Calculated properties

Formula; Theory; Remark; Result; lab value
CoSi on Si(111); r2SCAN with HSE06 band edges; -; "n-type Schottky barrier height 0.517 eV; p-type Schottky barrier height 0.602 eV"; CoSi on Si: Schottky barrier for electrons = 0.68 eV (n-type, approximate value), Schottky barrier for holes = 0.38 eV (p-type)
Y₃Ge₅(001)/Sc₂Si₂O₇(110); r2SCAN+rVV10; -; "shortest interatomic distance across the interface 2.11 Å; interface dipole 0.228 eV"; -
Al(111)/BiCuS₂(001) stack, lattice match 2; r2SCAN+rVV10 with HSE06 band edges; this method failed a lab check: a barrier's change between two metals on one substrate; "n-type Schottky barrier height 0.0416 eV; p-type Schottky barrier height 1.16 eV"; -
Fm-3m TaC(100) on P-6m2 WC(10-10); r2SCAN+rVV10; -; "work of separation 2.76 J/m2; shortest interatomic distance across the interface 1.54 Å; ΔΦ (TaC relative to WC) -1.72 eV"; -
P213 ZrOS(110) on Pm-3m CsHgF3(110); r2SCAN+rVV10 with HSE06 band edges; -; "valence band offset (ZrOS relative to CsHgF₃) 1.10 eV; conduction band offset (ZrOS relative to CsHgF₃) 2.25 eV"; -
single-layer antimonene/Cu(110); r2SCAN+rVV10 with HSE06 band edges; this method failed a lab check: a barrier's change between two contacts, against spectra; "n-type Schottky barrier height 0.632 eV; p-type Schottky barrier height 0.838 eV"; -
GeSn (Sn content 12.5%)/SiGe (Ge content 71.875%) heterostructure, coherently strained to (001)-oriented Ge₀.₉Sn₀.₁; HSE06 with spin–orbit coupling; -; "conduction band offset (Si₀.₂₈₁₂₅Ge₀.₇₁₈₇₅ relative to Ge₀.₈₇₅Sn₀.₁₂₅) 0.0258 eV; valence band offset (Ge₀.₈₇₅Sn₀.₁₂₅ relative to Si₀.₂₈₁₂₅Ge₀.₇₁₈₇₅) 0.208 eV; calculated energy gap of Ge₀.₈₇₅Sn₀.₁₂₅ 0.280 eV; calculated energy gap of Si₀.₂₈₁₂₅Ge₀.₇₁₈₇₅ 0.514 eV"; -
CdSe/Zn₀.₆₂₅Mg₀.₃₇₅S₀.₁₈₇₅Te₀.₈₁₂₅ heterostructure, coherently strained to (001)-oriented CdSe; HSE06 with spin–orbit coupling; -; "conduction band offset (Zn₀.₆₂₅Mg₀.₃₇₅S₀.₁₈₇₅Te₀.₈₁₂₅ relative to CdSe) 1.12 eV; valence band offset (CdSe relative to Zn₀.₆₂₅Mg₀.₃₇₅S₀.₁₈₇₅Te₀.₈₁₂₅) -0.410 eV; calculated energy gap of CdSe 1.39 eV; calculated energy gap of Zn₀.₆₂₅Mg₀.₃₇₅S₀.₁₈₇₅Te₀.₈₁₂₅ 2.09 eV"; -
In0.0625Al0.9375N/AlN on In0.0625Al0.9375N(0001); HSE06 with spin–orbit coupling; this method failed a lab check: barrier for holes; valence band offset (In₀.₀₆₂₅Al₀.₉₃₇₅N relative to AlN) 0.0444 eV; -
Ni(100)/CaO(100) stack; r2SCAN+rVV10 with HSE06 band edges; this method failed a lab check: a barrier's change between two metals on one substrate; "n-type Schottky barrier height 2.12 eV; p-type Schottky barrier height 3.19 eV"; -
InGaP (In content 50%)/InAlP (In content 81.25%) heterostructure, coherently strained to (001)-oriented GaAs; HSE06 with spin–orbit coupling; -; "conduction band offset (In₀.₈₁₂₅Al₀.₁₈₇₅P relative to In₀.₅Ga₀.₅P) -0.0619 eV; valence band offset (In₀.₅Ga₀.₅P relative to In₀.₈₁₂₅Al₀.₁₈₇₅P) -0.00467 eV; calculated energy gap of In₀.₅Ga₀.₅P 1.94 eV; calculated energy gap of In₀.₈₁₂₅Al₀.₁₈₇₅P 1.87 eV"; -
hexagonal MoS₂(0001)/FeF₂(101); r2SCAN+rVV10; -; "work of separation 0.354 J/m2; shortest interatomic distance across the interface 2.86 Å; interface dipole 0.176 eV"; -